Computed values

Calculations on GaMg₃(101̄1) (R3̄m, no. 166) (10.4 Å film) with r²SCAN+D3(BJ)-ATM+SOC (remark: doubtful: the cells may differ in a second way, such as a distortion that only some of them made, so their differences needn't come from the stated change) yield an electronic density of states near the Fermi level (within about 0.2 eV) of 0.279 states/eV per atom.
With r2SCAN, we obtain for a (010) slab of C₆Hf₅Sc (about 10 Å thick ({110} on the underlying cubic axes), with Ti for the outermost Hf) an electronic density of states near the Fermi level (within about 0.2 eV) of 0.417 states/eV per atom.
Calculations on Al₃GaMg₄S₁₀ (Cm, no. 8) with HSE06+D3(BJ) yield a computed Eg of 2.7 eV.
With PBEsol, we obtain for a (0001) slab of Rh₃Ta (about 11 Å thick) a lattice parameter along the a axis of 5.457 Å, an average nearest-neighbour interatomic distance of 2.622 Å and a thickness d from the bottommost to the topmost atom of 8.775 Å.
Calculations on Ti_Mn⁰ in MnO₄Ti (Cccm, no. 66) (36-atom cell, from the pure elements) with HSE06 (remark: doubtful: it includes the strain energy of another functional's geometry) yield a formation enthalpy of -4.5 eV.
Calculations on BFe(100) (Cmcm, no. 63) (7.1 Å film) with PBEsol yield a magnetic moment of 0.7 μB/atom.
Calculations on AlMn₂Mo(110) (Fm3̄m, no. 225) (8.2 Å film) with PBEsol yield a work function of 4.9 eV.
Calculations on the (10-11) surface of Ag5Al2 (R-3m) (10.0 Å film) with r2SCAN (remark: doubtful: the cells may differ in a second way, such as a distortion that only some of them made, so their differences needn't come from the stated change) yield a film thickness (nucleus to nucleus) of 10.53 Å and a smallest interatomic separation of 2.660 Å.
With PBEsol, we obtain for Nb_Au in A15 AuTa₃ (1 in 8) an electronic density of states near the Fermi level (within about 0.4 eV) of 1.010 states/eV per atom.
Calculations on Sb_P⁰ in Al₂In₂PSb₃ (P4̄m2, no. 115) (32-atom cell, from the pure elements) with r2SCAN yield a formation enthalpy of 0.2 eV.
Calculations on W substituting for Zr in ZrTi2NiSi4 (Pm) (1 in 4) with HSE06 (remark: doubtful: it includes the strain energy of another functional's geometry) yield a substitution energy E_sub of 1.9 eV.
Calculations on Zn substituting for Cu (site 1 of 3) in Cu3Mo2O9 (P-1) (1 in 6) with HSE06 (remark: doubtful) yield a computed maximum gap around the Fermi energy of 3.288 eV, a computed E_LUMO − E_HOMO of 3.288 eV, a net spin magnetisation per cell of 3 μB and a highest spin magnetic moment among all atomic sites of 0.733 μB.